Calculations on AsN in Cm with r²SCAN+rVV10 yield a single-crystal elastic constant C46 of -1.6 GPa.

Calculations on Br5 Cs2 O1 Pa1 in I4mm, No. 107 with r²SCAN+rVV10 yield a ΔE$_f$ of -2.18 eV/atom.

With r2SCAN meta-GGA, we obtain for Ag3 In6 Sr1 in P2$_1$/m, No. 11 a ⟨V$_{Bader}$⟩(Sr) of 19.5 Å3, a ⟨V$_{Bader}$⟩(Ag) of 23.5 Å3 and a ⟨V$_{Bader}$⟩(In) of 25.0 Å3.

With r²SCAN+rVV10, we obtain for CmSeBr in P21/c a ΔE$_f$ of -2.05 eV/atom.

With r²SCAN+rVV10, we obtain for Np2 Rb2 Rh1 S6 in C2/m, No. 12 a distance to the convex hull of 95 meV/atom, a cohesive energy of 4.74 eV/atom, a ρ$_{calc}$ of 5.24 g cm⁻³ and an E$_{form}$ (SOC) of -1.472 eV/atom.

With r2SCAN meta-GGA, we obtain for As2 Cu2 Sr1 in I4/mmm, No. 139 an interband contribution to ε$_2$ at 0.5 eV of 8.8, an interband contribution to ε$_2$ at 0.75 eV of 16, an interband contribution to ε$_2$ at 1 eV of 23, an interband contribution to ε$_2$ at 1.25 eV of 33, an interband contribution to ε$_2$ at 1.5 eV of 18 and an interband contribution to ε$_2$ at 2 eV of 7.9.

Calculations on Cd1 Mg1 Se2 in Cm, No. 8 with r²SCAN+rVV10 shifted to the HSE06 gap yield a refractive index in the long-wavelength limit of 2.26, a high-frequency dielectric constant of 5.12, a refractive index at a wavelength of 589 nm of 2.41, an optical anisotropy Δn in the long-wavelength limit of 0.016, a birefringence Δn at 589 nm of 0.025 and a direct absorption onset at α = 1 μm⁻¹ of 2.55 eV.

Calculations on Cd1 F6 I2 Pa1 in Cmmm, No. 65 with r²SCAN+rVV10 yield an unscreened Drude plasma energy of 3.14 eV, a lowest unscreened intraband plasma energy over electric-field directions of 0.00 eV, a lowest plasmon energy of 3.15 eV, an interband absorption onset energy of 6.02 eV, a width of the transparency window above the plasmon of 2.87 eV and a solar energy absorption of an opaque layer of 65 %.

With r2SCAN meta-GGA, we obtain for Ga1 Ni1 Ru1 V1 in I-4m2, No. 119 a mean atomic volume of 12.7 Å3/atom.

Calculations on Rb2 Se3 Tl2 in C2/m, No. 12 with r2SCAN meta-GGA yield a r2SCAN-calculated gap in the absence of spin-orbit effects of 0.48 eV.

Calculations on La2Mg16Pd in R3m with r2SCAN meta-GGA yield a Pd-site V$_{zz}$ of 1.84 ×10²¹ V/m², an asymmetry parameter of the electric field gradient at Pd of 0.00, a magnitude of the Pd quadrupole coupling constant of 29.4 MHz and a frequency of the uppermost Pd NQR line of 8.82 MHz.

With r2SCAN meta-GGA, we obtain for Bi1 C2 Hf4 Zn1 in P-6m2, No. 187 an interband contribution to ε$_2$ at 0.5 eV of 78, an interband contribution to ε$_2$ at 0.75 eV of 39, an interband contribution to ε$_2$ at 1 eV of 37, an interband contribution to ε$_2$ at 1.25 eV of 32, an interband contribution to ε$_2$ at 1.5 eV of 25 and an interband contribution to ε$_2$ at 2 eV of 15.